{"compound": "amorphous In-Ga-Zn oxide (In:Ga:Zn = 5:1:3)", "system": "O atom (bonded to 2 In and 1 Ga; 3.39 Å from the defect) at an O vacancy (charge +2; the missing O was bonded to 2 In and 2 Zn; nearest metals In at 2.3 Å, In at 2.5 Å, Zn at 2.5 Å, Zn at 2.7 Å and Zn at 2.8 Å)", "method": "HSE06 on r²SCAN geometries", "remark": "such values missed their lab check; a learned potential made the glass; includes a lasting rearrangement of the glass", "quadrupole coupling C_Q of ¹⁷O [MHz]": 4.31}
{"compound": "amorphous In-Ga-Zn oxide (In:Ga:Zn = 3:1:1)", "system": "O atom (neighbours Zn at 1.96 Å (which has 4 O), Zn at 1.96 Å (4 O), Zn at 1.98 Å (4 O), In at 2.14 Å (6 O); 2.92 Å from the defect) at an O vacancy holding one H (charge -1; as H on metal; the missing O was bonded to 2 In and 2 Zn; nearest metals Zn at 1.7 Å, Zn at 1.9 Å, In at 2.4 Å, Zn at 2.5 Å and Ga at 3.2 Å)", "method": "r²SCAN", "remark": "such values missed their lab check; a learned potential made the glass; it may ionize in a larger cell; metals trap two of the electrons, and in HSE06 such forms are almost never as stable as charge +1; includes a lasting rearrangement of the glass", "quadrupole coupling C_Q of ¹⁷O [MHz]": 2.97, "field-gradient asymmetry η": 0.17}
{"compound": "amorphous InZnO_x (In/Zn = 5/1)", "system": "O atom (neighbours Zn at 1.98 Å (which has 4 O), In at 2.22 Å (5 O), In at 2.27 Å (6 O), In at 2.29 Å (5 O); 2.83 Å from the defect) at interstitial H (charge -1; as H on metal; nearest metals In at 1.7 Å, In at 2.5 Å, In at 3.1 Å, In at 3.3 Å and In at 3.4 Å)", "method": "HSE06 on r²SCAN geometries", "remark": "such values missed their lab check; a learned potential made the glass; usually not the lowest form at this charge; includes a lasting rearrangement of the glass", "quadrupole coupling C_Q of ¹⁷O [MHz]": 3.93, "field-gradient asymmetry η": 0.35}
{"compound": "amorphous Ga2O3", "system": "O atom (neighbours Ga at 1.84 Å (which has 4 O), Ga at 1.96 Å (4 O), Ga at 2.08 Å (6 O); 2.44 Å from the defect) at interstitial H (charge -1; as H on metal; nearest metals Ga at 1.6 Å, Ga at 1.9 Å, Ga at 2.9 Å, Ga at 3.0 Å and Ga at 3.4 Å)", "method": "r²SCAN", "remark": "such values missed their lab check; a learned potential made the glass; usually not the lowest form at this charge; includes a lasting rearrangement of the glass; the sign means little, as η is near 1", "quadrupole coupling C_Q of ¹⁷O [MHz]": 4.18, "field-gradient asymmetry η": 0.89}